low-density a-InGaZnO₄ (ρ = 5.53 g/cm³), O atom (bonded to 2 In and 1 Zn; 3.62 Å from the defect) at interstitial H (charge +1; as a hydroxyl; nearest metals Ga at 2.3 Å, Zn at 2.3 Å, Zn at 2.7 Å, Ga at 2.8 Å and In at 3.0 Å) by r²SCAN (remark: not checked against measurements; a learned potential made the glass; without the cell's charged background, about 0.2 eV higher per unit of positive charge; with the core hole its sign may differ) => initial-state O 1s binding-energy shift (relative to its element's mean in the defect-free film) -0.03 eV, initial-state O 1s binding-energy shift (relative to the same atom without the defect) 0.49 eV
amorphous Ga-Zn oxide (Ga:Zn = 2:1), O atom (bonded to 3 Ga; 3.98 Å from the defect) at an O vacancy (charge 0; the missing O was bonded to 3 Ga; nearest metals Ga at 1.4 Å, Ga at 1.5 Å, Ga at 2.8 Å, Ga at 3.4 Å and Ga at 3.6 Å) by r²SCAN (remark: not checked against measurements; a learned potential made the glass; includes a lasting rearrangement of the glass; with the core hole its sign may differ) => initial-state O 1s binding-energy shift (relative to its element's mean in the defect-free film) 0.35 eV, initial-state O 1s binding-energy shift (relative to the same atom without the defect) -0.28 eV
amorphous In-Ga-Zn oxide (In:Ga:Zn = 2:3:1), O atom (bonded to 1 In and 3 Ga; 2.95 Å from the defect) at an O vacancy holding two H (charge +2; as one H on metal and a hydroxyl; the missing O was bonded to 1 In, 2 Ga and 1 Zn; nearest metals Ga at 1.8 Å, Ga at 2.3 Å, In at 2.4 Å, Zn at 2.8 Å and Ga at 3.4 Å) by r²SCAN (remark: not checked against measurements; a learned potential made the glass; without the cell's charged background, about 0.2 eV higher per unit of positive charge; with the core hole its sign may differ) => initial-state O 1s binding-energy shift (relative to its element's mean in the defect-free film) 0.27 eV, initial-state O 1s binding-energy shift (relative to the same atom without the defect) -0.03 eV
amorphous In-Ga oxide (In:Ga = 2:1), O atom (bonded to 3 In and 1 Ga; 3.33 Å from the defect) at interstitial H (charge -1; as H on metal; nearest metals Ga at 1.7 Å, In at 1.9 Å, Ga at 3.0 Å, In at 3.2 Å and In at 3.4 Å) by r²SCAN (remark: not checked against measurements; a learned potential made the glass; the structure isn't a minimum in HSE06; usually not the lowest form at this charge; without the cell's charged background, about 0.2 eV higher per unit of positive charge; with the core hole its sign may differ) => initial-state O 1s binding-energy shift (relative to its element's mean in the defect-free film) 0.10 eV, initial-state O 1s binding-energy shift (relative to the same atom without the defect) -0.22 eV
amorphous mixed oxide of indium, gallium and zinc in the atomic proportions 1:3:6, O atom (bonded to 2 In and 2 Zn; 3.72 Å from the defect) at an O vacancy (charge 0; the missing O was bonded to 3 In and 1 Zn; nearest metals In at 2.0 Å, Zn at 2.4 Å, In at 2.5 Å, In at 2.5 Å and In at 3.0 Å) by r²SCAN (remark: not checked against measurements; a learned potential made the glass; it may ionize in a larger cell; with the core hole its sign may differ) => initial-state O 1s binding-energy shift (relative to its element's mean in the defect-free film) 0.13 eV, initial-state O 1s binding-energy shift (relative to the same atom without the defect) -0.21 eV
amorphous Ga-Zn oxide (Ga:Zn = 1:5), O atom (bonded to 4 Zn; 3.96 Å from the defect) at an O vacancy holding one H (charge +1; as H on metal; the missing O was bonded to 4 Zn; nearest metals Zn at 1.6 Å, Zn at 2.0 Å, Zn at 2.1 Å, Zn at 2.9 Å and Zn at 3.5 Å) by r²SCAN (remark: not checked against measurements; a learned potential made the glass; without the cell's charged background, about 0.2 eV higher per unit of positive charge; with the core hole its sign may differ) => initial-state O 1s binding-energy shift (relative to its element's mean in the defect-free film) -0.10 eV, initial-state O 1s binding-energy shift (relative to the same atom without the defect) -0.02 eV
amorphous In-Ga-Zn oxide (In:Ga:Zn = 2:1:3), O atom (bonded to 1 In, 1 Ga and 2 Zn; 3.63 Å from the defect) at an O vacancy (charge 0; the missing O was bonded to 1 In and 3 Zn; nearest metals In at 1.4 Å, Zn at 1.9 Å, Zn at 2.0 Å, Zn at 2.2 Å and Zn at 3.2 Å) by r²SCAN (remark: not checked against measurements; a learned potential made the glass; with the core hole its sign may differ) => initial-state O 1s binding-energy shift (relative to its element's mean in the defect-free film) 0.19 eV, initial-state O 1s binding-energy shift (relative to the same atom without the defect) 0.08 eV
amorphous In-Ga-Zn oxide (In:Ga:Zn = 3:1:1), O atom (bonded to 2 In and 1 Ga; 2.80 Å from the defect) at an O vacancy with one H 2.9 Å away (charge -1; as H on metal; the missing O was bonded to 2 In, 1 Ga and 1 Zn; the metals nearest to the vacant site are Ga at 1.4 Å, In at 2.0 Å, In at 2.2 Å, Zn at 2.4 Å and Ga at 3.2 Å) by r²SCAN (remark: not checked against measurements; a learned potential made the glass; the structure isn't a minimum in HSE06; it may ionize in a larger cell; metals trap two of the electrons, and in HSE06 such forms are almost never as stable as charge +1; without the cell's charged background, about 0.2 eV higher per unit of positive charge; with the core hole its sign may differ) => initial-state O 1s binding-energy shift (relative to its element's mean in the defect-free film) 0.00 eV, initial-state O 1s binding-energy shift (relative to the same atom without the defect) 0.07 eV
amorphous mixed oxide of indium, gallium and zinc in the atomic proportions 1:4:1, O atom (bonded to 2 Ga and 1 Zn; 2.28 Å from the defect) at an O vacancy with one H 3.1 Å away (charge -1; as H on metal; the missing O was bonded to 3 Ga; the metals nearest to the vacant site are Ga at 1.6 Å, Ga at 2.3 Å, Ga at 2.6 Å, Ga at 3.0 Å and Zn at 3.2 Å) by r²SCAN (remark: not checked against measurements; a learned potential made the glass; it may ionize in a larger cell; metals trap two of the electrons, and in HSE06 such forms are almost never as stable as charge +1; includes a lasting rearrangement of the glass; without the cell's charged background, about 0.2 eV higher per unit of positive charge; with the core hole its sign may differ) => initial-state O 1s binding-energy shift (relative to its element's mean in the defect-free film) -0.13 eV, initial-state O 1s binding-energy shift (relative to the same atom without the defect) 0.18 eV
amorphous In-Zn oxide (In:Zn = 2:1), O atom (bonded to 3 In and 1 Zn; 2.58 Å from the defect) at an O vacancy holding one H (charge -1; as H on metal; the missing O was bonded to 3 In; nearest metals In at 1.9 Å, In at 2.0 Å, In at 2.7 Å, Zn at 3.0 Å and Zn at 3.1 Å) by r²SCAN (remark: not checked against measurements; a learned potential made the glass; it may ionize in a larger cell; metals trap two of the electrons, and in HSE06 such forms are almost never as stable as charge +1; without the cell's charged background, about 0.2 eV higher per unit of positive charge; with the core hole its sign may differ) => initial-state O 1s binding-energy shift (relative to its element's mean in the defect-free film) 0.53 eV, initial-state O 1s binding-energy shift (relative to the same atom without the defect) -0.07 eV
non-crystalline In-Ga oxide of metal composition In:Ga = 1:1, O atom (bonded to 3 In; 3.29 Å from the defect) at an O vacancy holding two H (charge +2; as one H on metal and a hydroxyl; the missing O was bonded to 3 In and 1 Ga; nearest metals In at 2.0 Å, In at 2.2 Å, Ga at 2.4 Å, In at 2.8 Å and In at 3.8 Å) by r²SCAN (remark: not checked against measurements; a learned potential made the glass; without the cell's charged background, about 0.2 eV higher per unit of positive charge; with the core hole its sign may differ) => initial-state O 1s binding-energy shift (relative to its element's mean in the defect-free film) 0.07 eV, initial-state O 1s binding-energy shift (relative to the same atom without the defect) -0.11 eV
amorphous mixed oxide of indium, gallium and zinc in the atomic proportions 1:2:1, O atom (bonded to 2 In and 2 Ga; 3.48 Å from the defect) at interstitial H (charge -1; as a hydroxyl; nearest metals Ga at 2.5 Å, Ga at 2.5 Å, Ga at 2.8 Å, In at 2.8 Å and In at 3.0 Å) by r²SCAN (remark: not checked against measurements; a learned potential made the glass; it may ionize in a larger cell; metals trap two of the electrons, and in HSE06 such forms are almost never as stable as charge +1; includes a lasting rearrangement of the glass; without the cell's charged background, about 0.2 eV higher per unit of positive charge; with the core hole its sign may differ) => initial-state O 1s binding-energy shift (relative to its element's mean in the defect-free film) -0.32 eV, initial-state O 1s binding-energy shift (relative to the same atom without the defect) 0.09 eV
non-crystalline In-Ga oxide of metal composition In:Ga = 1:5, O atom (bonded to 3 Ga; 2.54 Å from the defect) at interstitial H (charge -1; as H on metal; nearest metals Ga at 1.6 Å, In at 2.1 Å, Ga at 3.0 Å, Ga at 3.0 Å and Ga at 3.3 Å) by r²SCAN (remark: not checked against measurements; a learned potential made the glass; usually not the lowest form at this charge; without the cell's charged background, about 0.2 eV higher per unit of positive charge; with the core hole its sign may differ) => initial-state O 1s binding-energy shift (relative to its element's mean in the defect-free film) 0.13 eV, initial-state O 1s binding-energy shift (relative to the same atom without the defect) -0.09 eV
non-crystalline In-Zn oxide of metal composition In:Zn = 1:3, O atom (bonded to 2 In and 2 Zn; 3.68 Å from the defect) at an O vacancy with one H 3.5 Å away (charge -1; as H on metal; the missing O was bonded to 1 In and 3 Zn; the metals nearest to the vacant site are Zn at 1.5 Å, Zn at 2.0 Å, Zn at 2.1 Å, In at 2.1 Å and In at 3.5 Å) by r²SCAN (remark: not checked against measurements; a learned potential made the glass; it may ionize in a larger cell; metals trap two of the electrons, and in HSE06 such forms are almost never as stable as charge +1; without the cell's charged background, about 0.2 eV higher per unit of positive charge; with the core hole its sign may differ) => initial-state O 1s binding-energy shift (relative to its element's mean in the defect-free film) -0.18 eV, initial-state O 1s binding-energy shift (relative to the same atom without the defect) -0.26 eV
amorphous In-Zn oxide (In:Zn = 5:1), O atom (bonded to 3 In and 1 Zn; 3.33 Å from the defect) at an O vacancy (charge +2; the missing O was bonded to 4 In; nearest metals In at 2.0 Å, In at 2.5 Å, In at 2.9 Å, In at 3.0 Å and Zn at 3.2 Å) by r²SCAN (remark: not checked against measurements; a learned potential made the glass; includes a lasting rearrangement of the glass; without the cell's charged background, about 0.2 eV higher per unit of positive charge; with the core hole its sign may differ) => initial-state O 1s binding-energy shift (relative to its element's mean in the defect-free film) 0.12 eV, initial-state O 1s binding-energy shift (relative to the same atom without the defect) -0.07 eV
non-crystalline Ga-Zn oxide of metal composition Ga:Zn = 1:1, O atom (bonded to 2 Ga and 1 Zn; 2.68 Å from the defect) at an O vacancy (charge 0; the missing O was bonded to 2 Ga and 1 Zn; nearest metals Ga at 1.5 Å, Ga at 1.7 Å, Ga at 3.5 Å, Ga at 3.6 Å and Zn at 3.6 Å) by r²SCAN (remark: not checked against measurements; a learned potential made the glass; includes a lasting rearrangement of the glass; with the core hole its sign may differ) => initial-state O 1s binding-energy shift (relative to its element's mean in the defect-free film) 0.05 eV, initial-state O 1s binding-energy shift (relative to the same atom without the defect) -0.04 eV